Simulation summary

Calculations on wurtzite MgSe(10-10) surface (MgSe termination above MgSe) with r2SCAN+rVV10 yield an outward shift δz of outer Mg atoms with respect to mid-slab of -0.52 Å and an outward shift δz of outer Se atoms with respect to mid-slab of 0.17 Å.

With r2SCAN, we obtain for Y2Mn2B2C(20-1) surface (C2/m) (half a plane of C termination above Y) an outward shift δz of outer C atoms with respect to mid-slab of -0.31 Å.

With r2SCAN, we obtain for Pd2In(210) surface (Pnma) (PdIn termination above Pd) an outward shift δz of outer In atoms with respect to mid-slab of 0.06 Å and an outward shift δz of outer Pd atoms with respect to mid-slab of -0.15 Å.

Calculations on SrSe2F10(100) surface (C2/c) (F termination above F and Se) with r2SCAN+rVV10 yield an outward shift δz of outer F atoms with respect to mid-slab of 0.12 Å.